First-principles data

| Formula | Case | Functional | Calculated band gap [eV] |
|---|---|---|---|
| sinoite (Si2N2O) | +3% biaxial strain in the (100) plane, other dimensions held | HSE06@PBE | 6.1 |